First-principles data

C16H13ClO2S in P-1 by r2SCAN + spin-orbit coupling → r2SCAN gap with the coupling 2.84 eV
RbYGeS4 in P21/m by r2SCAN+rVV10 → electron mass (along b) 0.44 m_e, electron mass (along a) 0.88 m_e, electron mass (normal to the ab plane) 37 m_e
Ba2Ir3 in Cmce by r2SCAN → states at Fermi level with spin-orbit coupling 0.60 per eV per atom
diindium trisulfide (In2S3) in R-3 by r2SCAN → hole mass (in the ab plane) 0.78 m_e, hole mass (along c) 2.9 m_e
Mg3NiAg2In3 in P-62m by r2SCAN → interband ε2 (0.5 eV) 102, interband ε2 (0.75 eV) 62, interband ε2 (1 eV) 38, interband ε2 (1.25 eV) 34, interband ε2 (1.5 eV) 22, interband ε2 (2 eV) 32
Ni3Co3S8 in R-3m by r2SCAN → electrons per atom (filled shells, Ni 3d) 8.7, band centre from the Fermi level (filled shells, Ni 3d) -2.32 eV, electrons per atom (filled shells, Co 3d) 7.7, band centre from the Fermi level (filled shells, Co 3d) -2.08 eV, electrons per atom (filled shells, S 3p) 4.5, band centre from the Fermi level (filled shells, S 3p) -4.44 eV
NaInTe in Cmcm by r2SCAN+rVV10 → nearest neighbours (In–In) 2.81 Å, nearest neighbours (In–Te) 2.92 Å, nearest neighbours (Na–Te) 3.17 Å
CsRb2K2P4 in C2/m by r2SCAN+rVV10 → electron density of states mass 1.5 m_e, effective density of conduction states at 300 K 4.6e+19 per cm³, distance to the next conduction band of its spin 0.94 eV, hole mass 1.9 m_e, hole density of states mass 3.6 m_e, effective density of valence states at 300 K 1.7e+20 per cm³